{"compound": "wurtzite CdSe", "method": "WC", "calculated min. direct gap [eV]": 0.452, "measured": "band gap 1.74 eV (α, 298 K)"}
{"compound": "CeSH", "space_group": "P63/mmc", "method": "DFT-PBEsol", "near-Fermi-level density of states (DOS, window half-width ≈ 0.2 eV) [states/eV per atom]": 2.010, "spin polarisation near the Fermi level [%]": 88.30, "maximum site-projected spin moment [Bohr magnetons]": 0.751}